DFT results

r2SCAN+rVV10 shifted to the HSE06 gap run on AsPSe₃ (Ima2, No. 46) finished: RI at 589 nm (along a) = 2.23, refractive index for 589 nm light polarised parallel to the b-axis = 2.63, n (E ∥ c, λ = 589 nm) = 3.12
r2SCAN+rVV10 shifted to the HSE06 gap run on AcS₂ (P2₁/c, No. 14) finished: RI at 589 nm (along a) = 2.54, refractive index for 589 nm light polarised parallel to the b-axis = 2.72, n (E ∥ c, λ = 589 nm) = 2.92